Ti₃Ru₄Al (I4/mmm), (1 0 0) surface, 6.4 Å slab
functional: r²SCAN
work function: 4.6 eV

CaLaS₂ (P4/mmm), (1 1 0) surface, 14.3 Å slab
functional: PBEsol
work function: 2.2 eV

HfTaB₄ (P6/mmm), (112̄0) surface, 6.2 Å slab
functional: r²SCAN
work function: 4.7 eV

Sc₆AgTe₂ (P6̄2m), (101̄0) surface, 6.7 Å slab
functional: PBEsol
work function: 3.4 eV